First-principles data

HfZrTiSiO8 (P2), +1% biaxial strain in the (100) plane by DFT-PBE (remark: doubtful) -> reciprocal of the direction-averaged inverse hole effective mass 2.888 m_0
Sc2AuGaGe2 (Pmm2) by vdW-DF -> calculated band gap 0.0 eV